DFT results

Na₄CdTl₃ in P4̄m2; r2SCAN; hyperbolic spectral bandwidth Δ(ħω) 0.00 eV; absorptive part ε_2 of the interband dielectric function averaged from 800 to 2500 nm 27
Au₃Sb₂ in P3̄m1; r2SCAN; hyperbolic spectral bandwidth Δ(ħω) 0.00 eV; absorptive part ε_2 of the interband dielectric function averaged from 800 to 2500 nm 51
Nb3Si2 in P4/mbm; r2SCAN; hyperbolic spectral bandwidth Δ(ħω) 0.00 eV; absorptive part ε_2 of the interband dielectric function averaged from 800 to 2500 nm 39
MgAg₂ZnGa₂ in P2₁/m; r2SCAN; hyperbolic spectral bandwidth Δ(ħω) 0.00 eV; absorptive part ε_2 of the interband dielectric function averaged from 800 to 2500 nm 55
ZrInSn₂ in P4/mmm; r2SCAN; hyperbolic spectral bandwidth Δ(ħω) 0.00 eV; absorptive part ε_2 of the interband dielectric function averaged from 800 to 2500 nm 44
Li2Mg3Pt2Ga in P-4m2; r2SCAN; hyperbolic spectral bandwidth Δ(ħω) 0.00 eV; absorptive part ε_2 of the interband dielectric function averaged from 800 to 2500 nm 39
HoSnGe in Cmcm; r2SCAN; hyperbolic spectral bandwidth Δ(ħω) 0.00 eV; absorptive part ε_2 of the interband dielectric function averaged from 800 to 2500 nm 30
CaBi3O6 in R-3; r2SCAN; hyperbolic spectral bandwidth Δ(ħω) 1.14 eV; absorptive part ε_2 of the interband dielectric function averaged from 800 to 2500 nm 1.1
SrMgPt₂Al in I4̄m2; r2SCAN; hyperbolic spectral bandwidth Δ(ħω) 0.00 eV; absorptive part ε_2 of the interband dielectric function averaged from 800 to 2500 nm 30
MnAuZn in P-62m; r2SCAN; hyperbolic spectral bandwidth Δ(ħω) 0.00 eV; absorptive part ε_2 of the interband dielectric function averaged from 800 to 2500 nm 42
Y₂NiAu₃Ga₄ in P4̄m2; r2SCAN; hyperbolic spectral bandwidth Δ(ħω) 0.00 eV; absorptive part ε_2 of the interband dielectric function averaged from 800 to 2500 nm 28
CaPd₂Bi in Pmmn; r2SCAN; hyperbolic spectral bandwidth Δ(ħω) 0.00 eV; absorptive part ε_2 of the interband dielectric function averaged from 800 to 2500 nm 18
La2Mg4NiAu in Amm2; r2SCAN; hyperbolic spectral bandwidth Δ(ħω) 0.00 eV; absorptive part ε_2 of the interband dielectric function averaged from 800 to 2500 nm 35
TiMo₇ in R3̄m; r2SCAN; hyperbolic spectral bandwidth Δ(ħω) 0.00 eV; absorptive part ε_2 of the interband dielectric function averaged from 800 to 2500 nm 44
BaAu₄Sn in Cmcm; r2SCAN; hyperbolic spectral bandwidth Δ(ħω) 0.00 eV; absorptive part ε_2 of the interband dielectric function averaged from 800 to 2500 nm 33
Ca3Pt4Zn7 in C2/m; r2SCAN; hyperbolic spectral bandwidth Δ(ħω) 0.00 eV; absorptive part ε_2 of the interband dielectric function averaged from 800 to 2500 nm 50
PdPt₄Zn₅ in P4/mmm; r2SCAN; hyperbolic spectral bandwidth Δ(ħω) 0.00 eV; absorptive part ε_2 of the interband dielectric function averaged from 800 to 2500 nm 14
Ba₂Zn₃Al in Cm; r2SCAN; hyperbolic spectral bandwidth Δ(ħω) 0.00 eV; absorptive part ε_2 of the interband dielectric function averaged from 800 to 2500 nm 35
Fr₂Rh₃O₄ in Fmmm; r2SCAN; hyperbolic spectral bandwidth Δ(ħω) 0.88 eV; absorptive part ε_2 of the interband dielectric function averaged from 800 to 2500 nm 4.3
La₄Ag₃Au₂ in P3̄m1; r2SCAN; hyperbolic spectral bandwidth Δ(ħω) 0.00 eV; absorptive part ε_2 of the interband dielectric function averaged from 800 to 2500 nm 40
NiAuSn₄ in P2₁/c; r2SCAN; hyperbolic spectral bandwidth Δ(ħω) 0.00 eV; absorptive part ε_2 of the interband dielectric function averaged from 800 to 2500 nm 64
Sr2AuIn in P4/mmm; r2SCAN; hyperbolic spectral bandwidth Δ(ħω) 0.00 eV; absorptive part ε_2 of the interband dielectric function averaged from 800 to 2500 nm 31
Zr₂Cu in I4/mmm; r2SCAN; hyperbolic spectral bandwidth Δ(ħω) 0.00 eV; absorptive part ε_2 of the interband dielectric function averaged from 800 to 2500 nm 43
Pt₃AgB in R3̄m; r2SCAN; hyperbolic spectral bandwidth Δ(ħω) 0.00 eV; absorptive part ε_2 of the interband dielectric function averaged from 800 to 2500 nm 39
CrNi₂Ir in P4/mmm; r2SCAN; hyperbolic spectral bandwidth Δ(ħω) 0.00 eV; absorptive part ε_2 of the interband dielectric function averaged from 800 to 2500 nm 51
La₂IrAgZn₄ in Amm2; r2SCAN; hyperbolic spectral bandwidth Δ(ħω) 0.00 eV; absorptive part ε_2 of the interband dielectric function averaged from 800 to 2500 nm 39
Sc₄Ru₃Ge in R3̄m; r2SCAN; hyperbolic spectral bandwidth Δ(ħω) 0.00 eV; absorptive part ε_2 of the interband dielectric function averaged from 800 to 2500 nm 41
La3Pd7B2 in R-3m; r2SCAN; hyperbolic spectral bandwidth Δ(ħω) 0.00 eV; absorptive part ε_2 of the interband dielectric function averaged from 800 to 2500 nm 34
Sc₄Mg₅Zr in P4/mmm; r2SCAN; hyperbolic spectral bandwidth Δ(ħω) 0.00 eV; absorptive part ε_2 of the interband dielectric function averaged from 800 to 2500 nm 25
YMg₄Pd₂ in P4₂/mnm; r2SCAN; hyperbolic spectral bandwidth Δ(ħω) 0.00 eV; absorptive part ε_2 of the interband dielectric function averaged from 800 to 2500 nm 55
Sr₂Mg₄Zn₃Ga in P4̄m2; r2SCAN; hyperbolic spectral bandwidth Δ(ħω) 0.00 eV; absorptive part ε_2 of the interband dielectric function averaged from 800 to 2500 nm 38
Y₃Mg₃IrCuAl in P6̄; r2SCAN; hyperbolic spectral bandwidth Δ(ħω) 0.00 eV; absorptive part ε_2 of the interband dielectric function averaged from 800 to 2500 nm 41